Calculated properties

Q: What does hybrid DFT (HSE06) give for the F-F pair (F$_{\mathrm{O}}$–F$_{\mathrm{O}}$) in orthorhombic HfO$_2$ (hafnium(IV) oxide) (Pca2$_1$, no. 29) (q = +1, S = 1/2, 3-fold and 3-fold coordinated O sites with mean Hf–O distances of 2.10 and 2.10 Å, approximate C1 symmetry) (remark: this charge is never the stable one; the electron may be partly the host's own)?
A: The total net spin on fluorine atoms is 0.08 electrons, the total net spin on hafnium atoms is 0.62 electrons and the total net spin on oxygen atoms is 0.30 electrons.

Q: What does rev-vdW-DF2 on r2SCAN+rVV10 geometries give for one NO molecule in non-crystalline SiO$_2$ of normal mass density from a bond-switching simulation (at one cell's bottleneck, in a ring of 7 Si and 7 O atoms, centred 2.33 Å from the nearest atom of the undisturbed glass, closest contact N to O 2.56 Å) (remark: not checked against measurements; the glass is a bond-switching model; the search can miss sites where the gas takes an electron or reacts)?
A: The permeation activation energy E$_P$ (maximum along the most favorable pathway through the glass, measured from the free gas) is 0.53 eV and the migration energy E$_m$ (deepest site to the peak of the lowest-barrier path across the glass) is 0.79 eV.